Simulation summary

- Sc2Ti3Si4 (space group Pnma, orthorhombic): r2SCAN (remark: the magnetic order is undecided) net magnetic moment 0.13 μB per atom